At the r2SCAN meta-GGA level, a Si dangling bond (backed by three N) with the Si replaced by P, near the interface of Si3N4 on the polar faces of Al0.25Ga0.75N (N-face (000-1) Al0.25Ga0.75N/a-Si3N4 interface 2, 1.0 Å into the Si3N4) (remark: one site in one model; one charge is only metastable; the same calculation in HSE06 missed its lab check) shows an ε(0/-1) − E_VBM, Al0.25Ga0.75N of 2.96 eV. At the HSE06 hybrid DFT level, the N_O substitutional defect near the Al2O3/Al0.25Ga0.75N(0001) interface (depth 2.8 Å in a-Al2O3 from interface 1 with the Ga face (0001) of Al0.25Ga0.75N, site with 4 Al neighbours) (remark: one site in one model; a metastable level; includes a wider rearrangement of the stack; its depth differs with its charge; this method missed its lab check) shows an ε(+1/0) − E_VBM, Al0.25Ga0.75N of 2.28 eV, an E_C − E_t (+1/0, Al0.25Ga0.75N) of 1.43 eV, a +1/0 CTL referenced to the VBM of amorphous Al2O3 of 2.73 eV and an E_C − E_t (+1/0, a-Al2O3) of 2.71 eV. According to TASK, interstitial O near SiO2-covered polar faces of Al0.25Ga0.75N (0.3 Å into the amorphous SiO2 from interface 2, the N face, (000-1), of Al0.25Ga0.75N against SiO2, bonded to 1 Ga + 1 O + 1 Si at charge +2, bonded to 1 Ga + 1 Si at charge -2) (remark: one site in one model; one charge is only metastable; the defect moves or rebonds away from this site; the same calculation in HSE06 missed its lab check) has an ε(+2/+1) − E_VBM, Al0.25Ga0.75N of -1.34 eV and an ε(+1/0) − E_VBM, Al0.25Ga0.75N of -0.44 eV.